compound; symmetry; case; functional; remark; result
SnInAu2; P4/mmm, #123; -; DFT (PBEsol); doubtful; Fermi velocity averaged over the Fermi surface 9.221 10⁵ m/s
BaLa2Ir; R-3m; -0.5% biaxial strain in the (0001) plane; AM05; doubtful; Fermi velocity averaged over the Fermi surface 2.937 10⁵ m/s
hcp Sn; -; -; r2SCAN meta-GGA; doubtful; Fermi velocity averaged over the Fermi surface 13.00 10⁵ m/s
WCu3; Fm-3m; -3.6% biaxial strain in the (001) plane; r2SCAN-L; -; "Fermi velocity averaged over the Fermi surface 3.340 10⁵ m/s; energy difference ΔE with respect to the unstrained lattice 1.503 meV/atom; average in-plane stress (σxx + σyy)/2 (tensile > 0) 0.073 GPa"
ZrNbN2; P-6m2, #187; -; DFT-LDA; doubtful; Fermi velocity averaged over the Fermi surface 4.266 10⁵ m/s
anti-CdI2-type Ta2C; -; (11-20) biaxial strain, ε∥ = +3%, ε⊥ = 0; DFT (PBEsol); doubtful; Fermi velocity averaged over the Fermi surface 3.734 10⁵ m/s
CoPtGeSi; P4mm, #99; using the PtTiGeSi cell parameters; rSCAN; -; "Fermi velocity averaged over the Fermi surface 2.573 10⁵ m/s; largest on-site spin moment 0.980 Bohr magnetons"
RuCuPtAl; F-43m; -; SOGGA; -; "Fermi velocity averaged over the Fermi surface 2.582 10⁵ m/s; spin polarization near the Fermi level -12.71 %"